Computed values

Within r2SCAN, 4H-SiC (P63mc) with In on 6.25% of the C sites (3.0×10²¹ cm⁻³) (periodic array of neutral dopants, site beside 4 Si (hexagonal), at the undoped r2SCAN lattice, site symmetry 3m, no spin-orbit coupling) (remark: not checked against measurements; another form is close in energy, and other methods may prefer it) is found to have a computed mean energy of the second-lowest impurity band in the gap (above the valence band edge) of 1.70 eV, a computed bottom of the second-lowest impurity band in the gap (above the valence band edge) of 1.28 eV, a computed top of the second-lowest impurity band in the gap (above the valence band edge) of 2.01 eV, a filling of the second-lowest impurity band in the gap of 100 %, a share on In of the second-lowest impurity band in the gap of 32 % and a share on In's neighbors of the second-lowest impurity band in the gap of 25 %.
Within r2SCAN+rVV10, the reaction ZrCl4 → ZrCl3* + Cl* (dissociative adsorption) on bare Si(100), with buckled dimers (p(2×2)) (1.18 nm² cell) (remark: the saddle covers only a later part of the step) is found to have a Δμ⊥ per cell (TS minus unreacted surface, positive toward vacuum) of -0.06 e Å, a q_Hirshfeld(reacting Zr) at the TS of 0.78 e and a q_Hirshfeld(reacting Cl) at the TS of -0.10 e.
gaseous Cu(C2H4)⁺ (singlet, cation of: (ethylene)copper) was studied in ωB97X-D3(BJ), where its Hirshfeld partial charge on copper equals 0.73 e and its Hirshfeld charge on the C2H4 ligand equals 0.28 e.
Within r2SCAN+rVV10, a surface Ru atom (bonded to 6 Al and 4 Ru, and to 2 C and Ru of the adsorbate; 0.3 Å above the adsorbate-free surface's top heavy atom; one of 2 alike) beside intact adsorbed (2,4-dimethylpentadienyl)(ethylcyclopentadienyl)ruthenium on bare, unpassivated (110) RuAl (coverage 1.00 per nm²) (remark: partly dissociated, with a bond stretched by over 18%) is found to have a minimum bond distance r_min(Ru–Al) of 2.61 Å, a maximum Ru–Al bond length of 2.82 Å, a smallest bonded Ru–Ru distance of 2.87 Å, a longest Ru–Ru bond length of 3.23 Å, a shortest surface–adsorbate Ru–C distance of 2.16 Å and a maximum Ru–C bond distance to the adsorbate of 2.25 Å.